Calculated properties

ScAl in Pm-3m, sulfur at an interstitial site, under 1 bar each of H2S and H2, if no compound forms / r²SCAN (remark: not checked against measurements; beyond the dilute limit, so only a formal value) / log10 of the equilibrium concentration of dissolved S in atoms per host atom at 100 °C 1.0 / log10 of the equilibrium concentration of dissolved S in atoms per host atom at 400 °C -0.7 / log10 of the equilibrium concentration of dissolved S in atoms per host atom at 800 °C -1.3
the aqueous cleavage of the W-O bond of WO2(OH)-OWO2OH (a cluster model of WO3) by H3PO4, 1 further explicit water, etchant at 1 mol/L, a path on which the metal first binds the new group / ωB97M-V/C-PCM//B3LYP-D4 (remark: this method missed its lab check; includes the metal's uptake of water; the metal may hold too few waters; forms with a further bridge, which can be much lower, were left out) / ΔG_PC relative to isolated reactants (T = 25 °C) -0.5 kJ/mol
amorphous indium zinc oxide with an atomic In:Zn ratio of 5:1, O atom (bonded to 4 In; 3.03 Å from the defect) at an O vacancy holding one H (charge +1; as H on metal; the missing O was bonded to 3 In; nearest metals In at 2.0 Å, In at 2.3 Å, In at 2.3 Å, Zn at 3.0 Å and In at 3.4 Å) / r²SCAN (remark: not checked against measurements; a learned potential made the glass; without the cell's charged background, about 0.2 eV higher per unit of positive charge; with the core hole its sign may differ) / O 1s BE shift (initial state only) vs. mean O BE of the defect-free film 0.67 eV / change in the atom's initial-state O 1s binding energy on introducing the defect 0.20 eV
α-cristobalite SiO2(101) with 4.9 single silanols per nm², gain peak (mostly the O-H stretch of OH bonded to Hf) in the infrared difference spectrum (after less before, reacting groups only, field normal to the surface, 20 cm-1 line width) of the step O-Hf(OMe)3* + H2O → O-Hf(OH)(OMe)2* + MeOH (earlier: Hf(OMe)4 monomer binds at O-H and loses OMe as MeOH), 1.6 nm² cell / r2SCAN+rVV10 (remark: such values missed their lab check in r2SCAN+rVV10; the product may have lower forms) / harmonic vibrational wavenumber ν̃ 3814 cm^-1
rutile SnO2, zinc incorporated on the tin sublattice complexed with tantalum incorporated on the tin sublattice, in its lowest form at each charge / HSE (remark: not checked against measurements) / trap level E_t − E_v (1−/0) 0.90 eV / pressure coefficient of the (0/-1) transition level relative to the valence band maximum -3 meV/GPa / shift per unit pressure of the (0/-1) trap depth measured from the conduction band edge, E_C − E_T 58 meV/GPa
α-Al2O3 (0001) (hydroxylated, bridging OH: 15.3 nm⁻²), C atom (in a molecule with no bond to the surface; bonded to O and Co; one of 2 alike) of intact adsorbed CoCp(CO)2, coverage 0.73 per nm² / r2SCAN on r2SCAN+rVV10 geometries / Q_Bader of C (ground state) 0.95 e
a single Ni adatom at a B step (with a triangular microfacet) of Pd(111) / transition-state theory on RPBE with PBEsol's prefactor (remark: the same calculation in r2SCAN+rVV10 missed its lab check on barriers; the slab's magnetism may be an artefact) / hopping rate per path along the step edge, at its foot, at 25 °C 6.3e+06 s⁻¹ / hopping rate per path along the step edge, at its foot, at 100 °C 8.4e+07 s⁻¹ / hopping rate per path along the step edge, at its foot, at 250 °C 1.6e+09 s⁻¹ / hopping rate per path along the step edge, at its foot, at 400 °C 8.1e+09 s⁻¹
amorphous gallium zinc oxide with an atomic Ga:Zn ratio of 1:2, Zn atom (bonded to 4 O; 3.91 Å from the defect) at interstitial H (charge -1; as a hydroxyl; nearest metals Zn at 2.4 Å, Ga at 2.6 Å, Zn at 2.6 Å, Ga at 2.6 Å and Zn at 3.0 Å) / HSE06 on r2SCAN geometries (remark: such values missed their lab check; a learned potential made the glass; metals trap two of the electrons, and in HSE06 such forms are almost never as stable as charge +1) / zinc-67 quadrupolar coupling C_Q 40.1 MHz